DFT results

Within r2SCAN+rVV10, a Cl atom (in ClHf; bonded to Hf) of the adsorbed product of the step O-H* + (O)2HfCl2* → (O)3HfCl* + HCl (earlier: HfCl4 binds at O-H and loses Cl as HCl, then the grafted group loses Cl as HCl to another O-H) on OH-terminated m-HfO2(001) (7.6 bridging OH nm⁻²) (adsorbed at a surface density of 0.95 × 10¹⁴ per cm²) (remark: the product may have lower forms) is found to have an internuclear distance of the chlorine-hafnium bond of 2.36 Å and a height z (z = 0 at the top heavy atom of the adsorbate-free surface) of 3.2 Å.